- monoclinic MnVAs2Br2 [Pm]: GGA-PBEsol distance from arsenic to the closest atom in its first coordination shell 2.373 angstrom, first-shell As bond distance (max.) 2.422 angstrom
- monoclinic In2Al2N3As [Pm]: GGA-PBEsol distance from arsenic to the closest atom in its first coordination shell 2.342 angstrom, first-shell As bond distance (max.) 2.554 angstrom
- monoclinic Nb2AsP [Cm]: GGA-PBEsol distance from arsenic to the closest atom in its first coordination shell 2.581 angstrom, first-shell As bond distance (max.) 2.614 angstrom
- LaAsTe3 [P21/m]: GGA-PBE distance from arsenic to the closest atom in its first coordination shell 2.646 angstrom, first-shell As bond distance (max.) 2.657 angstrom